compound	case	method	maximum harmonic vibrational wavenumber [cm-1]
aqueous [Ni(C3H4N2)(H2O)5]²⁺	octahedral, triplet, ligand bound by 1 ring N, protonated at ring N; ligand, in any protonation state: pyrazole	B3LYP-D4/C-PCM with no outer waters	3825
[Cd(C2H7NO)(H2O)4]²⁺(aq)	octahedral, singlet, ligand bound by 1 alcohol OH and 1 amine N, protonated at coordinated alcohol O; ligand, in any protonation state: ethanolamine	B3LYP-D4/C-PCM with no outer waters	3830
[In(H2NSO3)(H2O)5]²⁺(aq)	octahedral, singlet, ligand bound by 1 amide N; ligand, in any protonation state: sulfamate	B3LYP-D4/C-PCM with no outer waters	3790
[Al(NO2)(H2O)5]²⁺(aq)	octahedral, singlet, ligand bound by 1 O; ligand, in any protonation state: nitrite	B3LYP-D4/C-PCM with no outer waters	3806
aqueous [Fe(C2H6O7P2)(OH)(H2O)3]	octahedral, sextet, ligand bound by 2 phosphoryl O, protonated at alcohol O and phosphoryl O ×2; ligand, in any protonation state: 1-hydroxyethane-1,1-diphosphonate	B3LYP-D4/C-PCM with no outer waters	3822
aqueous species WO2F(OH)2(H2O)⁻	distorted octahedral structure, 2S + 1 = 1	B3LYP-D4/C-PCM with no outer waters	3832
[Zn(C10H12N2O8)]²⁻ dissolved in water	distorted octahedral, singlet, ligand bound by 2 amine N and 4 carboxyl O; ligand, in any protonation state: ethylenediaminetetraacetate	B3LYP-D4/C-PCM with no outer waters	3121
[Co(CH2N5)(H2O)5]⁺ in aqueous solution	octahedral, quartet, ligand bound by 1 ring N; ligand, in any protonation state: 5-aminotetrazolate	B3LYP-D4/C-PCM with no outer waters	3829
[Ni(C2H4N4)(H2O)5]²⁺(aq)	octahedral, triplet, ligand bound by 1 ring N, protonated at ring N; ligand, in any protonation state: 3-amino-1,2,4-triazole	B3LYP-D4/C-PCM with no outer waters	3825
aqueous [La(OH)(H2O)7]²⁺	dodecahedral, singlet	B3LYP-D4/C-PCM with no outer waters	3845
[Zn(CH2N5)2(H2O)4] in aqueous solution	octahedral, singlet, ligand bound by 2 ring N; ligand, in any protonation state: 5-aminotetrazolate	B3LYP-D4/C-PCM with no outer waters	3830
aqueous species MoCl6⁻	octahedral coordination, spin doublet	B3LYP-D4/C-PCM with no outer waters	354
[Sb(NO3)(OH)2(H2O)2] in aqueous solution	distorted square pyramidal, singlet, ligand bound by 1 O; ligand, in any protonation state: nitrate	B3LYP-D4/C-PCM with no outer waters	3844
[VOF4(OH)]²⁻ dissolved in water	singlet octahedral complex	B3LYP-D4/C-PCM with no outer waters	3728
aqueous species Zn(C2H5O7P2)(H2O)4⁻	octahedral, singlet, ligand bound by 2 phosphoryl O, protonated at alcohol O and phosphoryl O; ligand, in any protonation state: 1-hydroxyethane-1,1-diphosphonate	B3LYP-D4/C-PCM with no outer waters	3829
aqueous species WO2(C3H2O4)(OH)(H2O)⁻	distorted octahedral, singlet, ligand bound by 2 carboxyl O; ligand, in any protonation state: malonate	B3LYP-D4/C-PCM with no outer waters	3821
aqueous species AsCl4⁻	distorted seesaw, singlet	B3LYP-D4/C-PCM with no outer waters	348
aqueous species Sr(C6H5O7)(H2O)5⁻	dodecahedral, singlet, ligand bound by 1 alcohol OH and 2 carboxyl O, protonated at coordinated alcohol O; ligand, in any protonation state: citrate	B3LYP-D4/C-PCM with no outer waters	3852
[Co(C2H6O2)(H2O)4]²⁺(aq)	octahedral, quartet, ligand bound by 2 alcohol OH, protonated at coordinated alcohol O ×2; ligand, in any protonation state: ethylene glycol	B3LYP-D4/C-PCM with no outer waters	3827
aqueous [Pd(OH)4(H2O)2]	octahedral, singlet	B3LYP-D4/C-PCM with no outer waters	3782
[Ni(CH2N5)(H2O)5]⁺ in aqueous solution	octahedral, triplet, ligand bound by 1 ring N; ligand, in any protonation state: 5-aminotetrazolate	B3LYP-D4/C-PCM with no outer waters	3827
[Cu(C2H3N3)(OH)] in aqueous solution	linear, singlet, ligand bound by 1 ring N, protonated at ring N; ligand, in any protonation state: 1,2,4-triazole	B3LYP-D4/C-PCM with no outer waters	3800
C2O4²⁻ in water	singlet; ligand, in any protonation state: oxalate	B3LYP-D4/C-PCM with no outer waters	1553
[In(CN)(H2O)6]²⁺(aq)	pentagonal bipyramidal, singlet, ligand bound by 1 C; ligand, in any protonation state: cyanide	B3LYP-D4/C-PCM with no outer waters	3817
[Pt(C2O4)(H2O)2] in aqueous solution	square planar, singlet, ligand bound by 2 carboxyl O; ligand, in any protonation state: oxalate	B3LYP-D4/C-PCM with no outer waters	3770
[Zn(C5H8NO2)(H2O)4]⁺ in aqueous solution	octahedral, singlet, ligand bound by 1 amine N and 1 carboxyl O; ligand, in any protonation state: L-prolinate	B3LYP-D4/C-PCM with no outer waters	3831
[TiO(C2H2O4)(H2O)4]²⁺(aq)	distorted octahedral, singlet, ligand bound by 1 carboxyl O, protonated at carboxyl O ×2; ligand, in any protonation state: oxalate	B3LYP-D4/C-PCM with no outer waters	3801
[Pb(C2H3N3)(H2O)5]²⁺(aq)	distorted pentagonal pyramidal, singlet, ligand bound by 1 ring N, protonated at ring N; ligand, in any protonation state: 1,2,4-triazole	B3LYP-D4/C-PCM with no outer waters	3838
[Sc(C2O4)(H2O)5]⁺ in aqueous solution	capped trigonal prismatic, singlet, ligand bound by 2 carboxyl O; ligand, in any protonation state: oxalate	B3LYP-D4/C-PCM with no outer waters	3843
aqueous [Co(CH5N)(H2O)5]²⁺	octahedral, quartet, ligand bound by 1 amine N; ligand, in any protonation state: methylamine	B3LYP-D4/C-PCM with no outer waters	3832
[Hg(OH)(H2O)2]⁺ in aqueous solution	distorted T-shaped, singlet	B3LYP-D4/C-PCM with no outer waters	3834
aqueous C7H6O3	singlet, protonated at carboxyl O and phenolic O; ligand, in any protonation state: salicylate	B3LYP-D4/C-PCM with no outer waters	3703